| Compound | Case | Theory | Remark | Effective activation barrier E_eff (maximum height of any state above any preceding state, desorption included) [eV] |
|---|---|---|---|---|
| hydroxylated monoclinic HfO2(001), with 7.6 bridging OH per nm² | reaction O-Zr(NMe2)3* + H2O → O-Zr(NMe2)2(OH)* + HNMe2 (co-reactant's ligand exchange; following O-H* + Zr(NMe2)4 → O-Zr(NMe2)3* + HNMe2; the grafted Zr is bonded to two O and one OH of the surface), 1.06 nm² cell | r2SCAN+rVV10 | this method missed its lab check on barriers; a higher saddle may lie on the way; a lower path may exist; the barrier may be largely the molecule's release from another site; the path ends above the lowest product, and the step's own rise may be far lower | 1.09 |